| Formula | Space group | Functional | Lattice parameter along the a axis [Å] | b lattice parameter [Å] | Lattice parameter c [Å] |
|---|---|---|---|---|---|
| AlGa2P2As | Imm2 | GGA-PBE | 3.946 | 3.947 | 16.75 |